When 90° Shockley partials in Si (Fd3̄m) (Burgers vector 1/6⟨112⟩, line along ⟨110⟩, glide plane (111), core structure: glide set, with the single-period reconstruction, dipole array with cores 19 Å apart) is calculated with dielectric-dependent r2SCAN hybrid on r2SCAN geometries (remark: not checked against measurements), the E_core + Eel + ESF per unit length of dislocation is 0.613 eV/Å.